According to r2SCAN+SOC, intermetallic Sc5PdZn4 (space group P4/mmm, no. 123) has a computed band gap of 0.00 eV.

According to rev-vdW-DF2, Bi2Se2Te (space group R3m, no. 160) (+3% biaxial strain in the (0001) plane, other dimensions held) has a total energy per atom referenced to zero strain of 14.72 meV atom⁻¹ and a half-trace of the in-plane stress tensor (compression negative) of 2.573 GPa.